SnSi4C2Ge3(100) [Imm2, orthorhombic], thickness t = 3.5 Å
functional: DFT (r2SCAN)
valence band maximum below the vacuum level: 5.23 eV